DFT results

Formula, Space group, System, Method, Electron affinity [eV]
HfGeO4 (hafnium germanate), P-42_1m, "(1 0 0)-oriented surface, 4.6 Å film", DFT (PBEsol), 4.97